Simulation summary

Task: estimate the PBEsol result for tetragonal Cd₅S₂Te₃ (No. 119).
Answer: single-crystal elastic constant C13 41.92 GPa, single-crystal elastic constant C33 55.54 GPa, single-crystal elastic constant C44 20.39 GPa, ν_VRH 0.360, longitudinal sound speed in the polycrystalline material 3.490 km/s and v_t (polycrystal) 1.634 km/s